PBEsol gives the band of the antisymmetric Si-H stretch of SiH2 bonded to Si (one mode per cell) at the reacting site after the step Si2H6(g) → Si2H5* + H* (at the two atoms of one dimer (bare Si and bare Si)) on (2×1) reconstruction of clean Si(001) (2.4 nm² cell) (remark: not checked against measurements; the product may have lower forms; rough, from few k-points) an in-plane IR intensity per cell (x + y) of 37 km/mol.
LAK on r²SCAN geometries gives an O atom (bonded to 1 In and 3 Zn; 2.70 Å from the defect) at an O vacancy holding one H (charge -1; as H on metal; the missing O was bonded to 1 Ga and 3 Zn; nearest metals Ga at 1.7 Å, Zn at 2.0 Å, Zn at 2.5 Å, Zn at 2.6 Å and Zn at 3.3 Å) in amorphous oxide with a metal composition of In:Ga:Zn = 1:1:4 (remark: such values missed their lab check; a learned potential made the glass; it may ionize in a larger cell; metals trap two of the electrons, and in HSE06 such forms are almost never as stable as charge +1; includes a lasting rearrangement of the glass) an oxygen-17 quadrupolar coupling C_Q of 4.08 MHz.
r2SCAN predicts that a Zn atom (bonded to 4 O; 2.43 Å from the defect) at interstitial H (charge +1; as a hydroxyl; nearest metals Ga at 2.4 Å, Zn at 2.4 Å, Zn at 2.5 Å, Zn at 2.8 Å and Ga at 2.9 Å) in amorphous InGaZnO4 (remark: not checked against measurements; a learned potential made the glass; without the cell's charged background, about 0.2 eV higher per unit of positive charge; with the core hole its sign may differ) has a Zn 1s binding energy shift without final-state effects, relative to the Zn average in the defect-free film of 0.00 eV and an initial-state chemical shift of the Zn 1s XPS binding energy from the same atom's defect-free value of -0.04 eV.
vdW-DF2 gives CNMe adsorbed on bare Cu(111) (coverage 1.14 per nm², intact) (remark: the same calculation in r2SCAN+rVV10 missed its lab check) an adsorption energy E_ads (negative = exothermic) of -0.69 eV.
PBEsol predicts that the band of the Si-O stretch of OH bonded to Si (mixed with the motion of the slab's own bonds; 2 modes per cell) at the reacting site after the step O-MoCl4* + H2O → O-MoCl3(OH)* + HCl (earlier: MoCl5 binds at O-H and loses Cl as HCl) on hydroxylated (101) face of α-cristobalite SiO2 with 4.9 OH nm⁻² present as single silanols (1.6 nm² cell) (remark: such values missed their lab check in r2SCAN+rVV10; the product may have lower forms) has an intensity-weighted ⟨ν̃_harm⟩ of 905 1/cm.
optB88-vdW//rev-vdW-DF2 gives the reaction Mo((CH3)3CN)2(C2H5)Cl* + H* → Mo((CH3)3CN)2Cl* + C2H6* on Mo(110) (remark: the same calculation in rev-vdW-DF2 missed its lab check; a bond is so stretched that an adsorbate may be little more than its pieces; the barrier may be far too high, as the path may not begin at the reactant's lowest pose) an activation energy E_a (reference: reactants adsorbed separately) of 1.16 eV.
r²SCAN+rVV10 on r²SCAN geometries gives amorphous AlN with one added Li atom (charge +1, Fermi level at mid-gap, mean over cells' lowest sites) (remark: not checked against measurements; a learned potential made the glass) a solution energy with bulk lithium as the reference state of -0.80 eV and an incorporation energy relative to an isolated Li atom of -2.42 eV.
harmonic transition-state theory on rev-vdW-DF2 predicts that the reaction Ir(cyclo[CH2CHCHCHCHCH])(MeCp)* → Ir(MeCp)* + cyclo[CH2CHCHCHCHCH]* on Ir(211) (remark: this method missed its lab check on barriers; a pose with a barely broken bond is lower; an earlier saddle may be higher) has a base-10 logarithm of the forward reaction rate constant in s⁻¹ at 200 °C of 12.9, a base-10 logarithm of the forward reaction rate constant in s⁻¹ at 300 °C of 12.9 and a base-10 logarithm of the forward reaction rate constant in s⁻¹ at 400 °C of 12.8.
rev-vdW-DF2 gives the (100) facet of δ-Ni2Si (b < a < c setting), Ni-terminated, with adsorbed NO (1.05 nm² cell) (remark: not checked against measurements; the surface itself rearranges) an average adsorption energy per adsorbate at a coverage of 11.5 nm⁻² (negative if bound) of -1.57 eV and an average adsorption energy per adsorbate at a coverage of 13.4 nm⁻² (negative if bound) of -1.45 eV.
transition-state theory with Eckart tunneling on CCSD(T)//ωB97X-D3(BJ) predicts that the gas-phase silylation reaction MoO2F2 + SiH4 → MoO2(SiH3)F + HF (remark: not checked against measurements; its basis overbinds saddles with such heavy atoms, so the barrier is probably too low) has a log10(k_∞/cm³ molecule⁻¹ s⁻¹) at 100 °C of -35.5, a log10(k_∞/cm³ molecule⁻¹ s⁻¹) at 200 °C of -30.6, a log10(k_∞/cm³ molecule⁻¹ s⁻¹) at 300 °C of -27.4 and a log10(k_∞/cm³ molecule⁻¹ s⁻¹) at 400 °C of -25.1.
DD-RSH-CAM predicts that the point defect Hf_Al in Al2MgO4 spinel has a shortest Hf–O separation, defect charge -2 of 2.21 angstrom and an off-centre displacement of the Hf atom at charge -2 of 0.31 angstrom.
PBEsol predicts that an A-step kink (close-packed edge, square microfacet) on (111) terraces of cubic Rh (space group Fm-3m) (unreconstructed, from the vicinal (9 7 13) surface with kinks 6.7 Å apart and terraces 8.9 Å wide) (remark: the same calculation in r2SCAN+rVV10 missed its lab check) has a kink energy of 232 meV, an average thermal kink spacing estimated at 25 °C for non-interacting kinks of 1100 nm, an average thermal kink spacing estimated at 200 °C for non-interacting kinks of 39 nm and an average thermal kink spacing estimated at 400 °C for non-interacting kinks of 7.5 nm.
r2SCAN gives an In atom (bonded to 6 O; 2.72 Å from the defect) at an O vacancy holding one H (charge -1; as H on metal; the missing O was bonded to 1 In, 1 Ga and 2 Zn; nearest metals In at 1.4 Å, In at 2.1 Å, In at 2.1 Å, Zn at 3.0 Å and Ga at 3.4 Å) in amorphous oxide with a metal composition of In:Ga:Zn = 4:2:3 (remark: such values missed their lab check, which had only other elements; a learned potential made the glass; metals trap two of the electrons, and in HSE06 such forms are almost never as stable as charge +1; the sign means little, as η is near 1) a C_Q (e²qQ/h) of ¹¹⁵In of -141 MHz and an EFG asymmetry parameter η of 0.93.
r²SCAN+rVV10 gives the reaction Si-H* + aniline → Si-NHPh* + H2 on Si0.5Ge0.5(100)-(2×1), with one H on each dimer atom (1.22 nm² cell) (remark: one random arrangement of the alloy) a length of the new N-Si bond in the product of 1.75 angstrom.
DD-RSH-CAM gives the point defect Si_i in rutile (TiO2) (remark: this charge state isn't settled) a shortest Si–O separation, defect charge +4 of 1.61 angstrom and a shortest Si–O separation, defect charge +3 of 1.61 angstrom.
ωB97M-V/C-PCM//B3LYP-D4 with no outer waters gives the complex formation step NH3 + [Ru(NH3)3(H2O)3]³⁺ ⇌ [Ru(NH3)4(H2O)2]³⁺ + H2O in aqueous medium (remark: the same calculation in ωB97M-V/SMD missed its lab check) a log10 K_assoc at T = 25 °C of 10.7.